Task: estimate the HSE06 result for Ba$_2$TlTaO$_6$ [Fm-3m] (uniaxial strain ε = +1.6% along [001]).
Answer: calculated E$_g$ 3.94 eV

Q: What does evGW@r2SCAN give for YAgSe$_2$ [C2/m]?
A: The calculated E$_g$ is 3.12 eV.

Task: estimate the HSE06 result for Li2Be2PAs [P4mm].
Answer: calculated E$_g$ 1.69 eV

Task: estimate the HISS result for Ca$_2$Co$_2$BSi [C2/m].
Answer: calculated E$_g$ 0.00 eV

Q: What does HISS+SOC give for Pt3B2 [R-3c]?
A: The calculated E$_g$ is 0.00 eV.

Q: What does PBEsol give for CsPbSb [P3m1]?
A: The calculated E$_g$ is 0.40 eV.

Task: estimate the PBEsol+SOC result for Tl$_2$PbCl$_6$ [P-3m1].
Answer: calculated E$_g$ 1.55 eV

Q: What does AM05 give for F6 Na1 Rh1 [R3̄, rhombohedral] ((0001) in-plane biaxial strain of -1.6%)?
A: The calculated E$_g$ is 0.00 eV.